Calculated properties

| crystal | space group | case | method | remark | result |
|---|---|---|---|---|---|
| hexagonal ZnS | P63mc | hexagonal wurtzite, tensile loading parallel to [2-1-10], cell otherwise free to deform | DFT-r2SCAN | - | Young's modulus E in the linear elastic regime 96 GPa |
| chlorine-terminated Si0.5Ge0.5 (100) in the 2×1 reconstruction with singly capped dimer atoms | - | one impact of a neutral 25 eV Xe atom, impinging along the normal, aimed 0.1 Å from the highest Si, with the line 0.64 Å from an Cl atom 1.9 Å over the top and 0.10 Å from an Si atom in the top level, surface at 0 K | RPBE on r2SCAN geometries | not checked against measurements; one trajectory, not a mean | post-impact energy of the relaxed slab and all species leaving it, kinetic energy excluded, with respect to the original slab and the isolated projectile 5.23 eV |
| cubic AlOs | Pm-3m | vanadium diffusion by exchange with a vacancy, Al-site substitutional–vacancy pair, vacancy also on the Al site | DFT-r2SCAN | in the lowest pair an atom of Os has filled the Al vacancy and left its own site empty | Bader charge on V in the most stable configuration 1.32 e; local magnetic moment on V in the most stable configuration 0 μ_B; ΔV_rel (ground state) -0.7 Å^3; closest V-Os contact in the lowest-energy structure 2.55 angstrom; closest V-Al contact in the lowest-energy structure 2.98 angstrom |
| bare Pd(111) | - | surface Pd atom (bonded to 9 Pd, and to W of the adsorbate; 0.1 Å below the adsorbate-free surface's top heavy atom; one of 2 alike) beside the adsorbed product of the step WCl5 → WCl4* + Cl*, coverage 0.95 per nm² | r2SCAN on r2SCAN+rVV10 geometries | the product may have lower forms | Bader atomic charge q(Pd) in the electronic ground state -0.06 e; Bader charge on Pd in the core-hole state, including the charge of the hole 0.11 e |
| the reactant complex of the gas-phase ligand exchange Zr(N(CH3)2)4 + Al(CH3)3 → Zr(N(CH3)2)3(CH3) + Al(N(CH3)2)(CH3)2 | - | singlet | r2SCAN-D4//ωB97X-D3(BJ) | not checked against measurements | ΔH_298 with respect to the isolated reactants -119.3 kJ/mol |
| wurtzite Al0.67Sc0.33N co-doped with Hf on 8.33% of cation sites and C on 8.33% of anion sites | - | fully relaxed, one Al28Sc16Hf4C4N44 SQS, uniform switching through the layered hexagonal (P6_3/mmc) structure | HSE06 on r2SCAN+rVV10 geometries | - | calculated bandgap energy (at the transition state) 1.67 eV |
| monoclinic Ga2O3 | - | substitutional tin on the gallium site neighboring substitutional aluminum on the gallium site, charge +1, on the Ga site with 6 O at 1.94 to 2.07 Å, atom: O with 2 Ga at 1.90 to 2.07 Å, 1 Al at 2.05 Å and 1 Sn at 2.11 Å, 2.1 Å from the defect | DFT-r2SCAN | - | ground-state q_Bader(O) -1.37 e; O Bader charge variation ΔQ with respect to the perfect lattice -0.06 e |
| baddeleyite-type HfO2 | - | interstitial hydrogen atom neighboring substitutional yttrium on the hafnium site, charge -1, spin 1/2, about C1 symmetry, nucleus: Hf with 7 O at 2.12 to 2.24 Å and 1 H at 2.33 Å, with the most spin | r2SCAN on HSE06 geometries | this charge is never the stable one | Voronoi atomic spin population ρ 0.286 electrons |
| wurtzite AlN | P63mc | Ca on Al's site next to Sc on Al's site, charge 0, spin 1/2, about C1 symmetry | r2SCAN on HSE06 geometries | - | summed spin population Σρ(Al) -0.01 electrons; summed spin population Σρ(Ca) 0.05 electrons; summed spin population Σρ(N) 0.96 electrons; summed spin population Σρ(Sc) 0.00 electrons |
| aqueous conversion of [Ca(SO4)(H2O)7] (square antiprismatic, singlet, ligand bound by 1 sulfuryl O) to [Ca(SO4)(H2O)6] (capped trigonal prismatic, singlet, ligand bound by 1 sulfuryl O) | - | balanced by liquid water; ligand, in any protonation state: sulfate | ωB97M-V/SMD//B3LYP-D4 with no outer waters | not checked against measurements | ΔG⦵ at 25 °C -5.0 kJ/mol |
| coherent epitaxial film of Al0.25Ga0.75N on the (0001) surface of GaN | - | N atom (bonded to 4 Ga at 1.94 to 1.98 Å; 5.1 Å from the defect's centre; 1.6 Å into the GaN from the interface at the Ga face (0001) of GaN) at an N vacancy (charge +1; 3.5 Å into the Al0.25Ga0.75N from the interface at the Ga face (0001) of GaN) in a stack | DFT-HSE06 | one small model of the interface; the alloy is an ordered stand-in | q_IAO(N) in the ground state -0.86 e |
| tetragonal IrO2 | P42/mnm | cobalt diffusion by exchange with a vacancy, Ir-site substitutional–vacancy pair, vacancy also on the Ir site | optB86b-vdW on r2SCAN geometries | not checked against measurements | vacancy–solute binding energy, positive for attraction 0.00 eV |